Simulation summary

Ca2O3Zn [P-3m1] was studied in MACE-MPA-0 (machine-learned potential) (remark: without LO-TO splitting), where its highest zone-center phonon equals 504 cm⁻¹.
Au3GaSb2 [I4/mmm] was studied in DFT (PBEsol), where its theoretical band gap equals 0.0 eV.
PbPdPt [C2/m] was studied in r2SCAN+SOC, where its formation energy equals -0.1 eV per atom.
Within HSE06 hybrid DFT, SeTe3Zn4 [Pmm2] is found to have a volume of 27 Å³ per atom.
NiPd5 [Cmmm] was studied in PET-OMat-S (machine-learned potential), where its bulk modulus equals 159 GPa.
K2WO2F4 [C2/m] was studied in PET-MAD-S 1.6 (machine-learned potential), where its bulk modulus equals 33 GPa.
Within HSE06+D3(BJ), Zr2PtS4Se2 [P3m1] is found to have a formation energy of -1.3 eV per atom.
AlAs2In3N2 [C2] was studied in DFT-LDA, where its formation energy equals -0.3 eV per atom.